DFT results

formula  symmetry  system  theory  remark  result
near-interfacial V_O in an amorphous Al<sub>2</sub>O<sub>3</sub>/SiO<sub>2</sub> bilayer, both layers amorphous  -  0.5 Å into the amorphous SiO2 from interface 1, total charge +2, reaction: H in the O vacancy + H on a nearby anion → the vacancy + H2  r²SCAN  one path at one site in one model; an end point may not be fully relaxed; not checked against measurements  forward barrier 1.48 eV
reaction Ru(acac)2(CO)<sub>2</sub>* → Ru(acac)(CO)<sub>2</sub>* + acac* on Ru(0001) precovered with 3.8 NH per nm²  -  1.59 nm² cell, acac: acetylacetonate  harmonic transition-state theory on optB88-vdW//rev-vdW-DF2  the same calculation in rev-vdW-DF2 missed its lab check on clean surfaces' barriers; any barrier to entering the layer is left out; DFT didn't follow the whole path; may be too fast, as any rise to the separated fragments isn't counted  log10 of the reaction probability per collision from the gas (300 °C, if the layer doesn't block it) 0.0
GaInZnO<sub>4</sub>  R3m  N dopant on an O site (N<sub>O</sub>), ordered model, (3 Ga + 1 Zn)-coordinated O site, charge -1, no free-carrier scattering, 1e20 defects/cm³  PBEsol (partly with r2SCAN force constants) + T-matrix and Boltzmann transport  the same calculation in r2SCAN missed its lab check on dopants that give free carriers; the real, disordered material conducts heat much less well  mean phonon-defect scattering rate from the mass change alone (1.5 THz) 0.00043 ns⁻¹
SiO<sub>2</sub>(101) (α-cristobalite, 4.9 single silanols/nm²)  -  band of the Si-O stretch of OH bonded to Al and Si (one mode per cell) at the reacting site after the step Al-O-H* + HfCl4 → Al-O-HfCl3* + HCl (earlier: AlMe3 monomer binds at O-H and loses Me as CH4, then H2O replaces the grafted group's Me with OH, releasing CH4 (twice)), 1.6 nm² cell  GGA-PBEsol  such values missed their lab check in r2SCAN+rVV10; the product may have lower forms  harmonic wavenumber 834 cm-1
surface decomposition of SiH<sub>2</sub>I* to SiH<sub>2</sub>* + I* on the Si termination of Mo<sub>5</sub>Si<sub>3</sub>(110)  -  -  optB88-vdW//rev-vdW-DF2  not checked against measurements  reaction energy (each species adsorbed separately) -0.46 eV
GaAl3P4  P-43m  interstitial H, an ordered alloy, with the pure elements as reservoirs  rev-vdW-DF2 with HSE06 band edges  a lower state may be missing; not checked against measurements  formation energy with Fermi level in mid gap 1.30 eV; most stable charge with Fermi level in mid gap 1 e
a single Ti adatom on Ir(100)  -  -  transition-state theory on r2SCAN+rVV10  this method missed its lab check on barriers; the prefactor is assumed, and may be tenfold off  rate per path of exchange with a surface atom (25 °C) 2.7e-15 s⁻¹; rate per path of exchange with a surface atom (100 °C) 7.6e-10 s⁻¹; rate per path of exchange with a surface atom (250 °C) 0.0012 s⁻¹; rate per path of exchange with a surface atom (400 °C) 3.3 s⁻¹
c-Si  -  O–F defect pair (O<sub>i</sub>–F<sub>i</sub>), net spin 1 μB at charge 0 and 0 μB at charge -1, in a metastable form at charge 0  HSE  one charge is never the lowest (negative U)  mass-weighted displacement ΔQ between the charge states (0/-1) 2.00 amu^½ Å; largest displacement of an atom between the charge states (0/-1) 0.22 Å